DFT (r2SCAN) gives Pt2HfO6 (P42/mnm) a modulus of rigidity (G) of 79 GPa and a Young's modulus of elasticity of 215 GPa.
DFT (r2SCAN) gives Li₄C₄Bi (R-3m) a net magnetic moment μ of 0.00 μB/atom.
anisotropic Eliashberg theory in PBEsol predicts that TiNb₂C₃ (C2/m) has an anisotropic Eliashberg Tc of 5.2 K.
r²SCANh predicts that K₂AgAuS₂ (C2/m) has a low-frequency dielectric constant of 7.7.